Computed values

## reaction intermediate for W–O bond cleavage by F⁻ in WO2(OH)-OWO2OH (WO3 cluster model) in aqueous solution, 6 further explicit waters, etchant at 1 mol/L, a path on which the metal first binds the new group; at this point: with the bond whole and a new group other than water on the metal
ωB97M-V/SMD//B3LYP-D4 results
Wiberg index of the scissile W–O bond to the leaving group: 0.76
IAO partial charge of the central W: 2.08 e
IAO charge on the leaving O: -0.84 e
W–F Wiberg index for the newly created bond: 0.32